Simulation summary

r2SCAN meta-GGA predicts that ordered SrBa₀.₅Ca₁.₅NSb [Fmmm] has a harmonic average of the effective mass of holes over crystal directions of 0.267 m₀, a shear modulus (VRH average) of 43.06 GPa, a Hill Young's modulus E_H of 101.8 GPa, an energy relative to the composition-weighted average of SrCa₂NSb and SrBa₂NSb in their P4/mmm forms of 25.95 meV/atom, a Voigt-Reuss-Hill Poisson ratio ν_VRH of 0.182 and a v_L (polycrystal) of 4.992 km/s.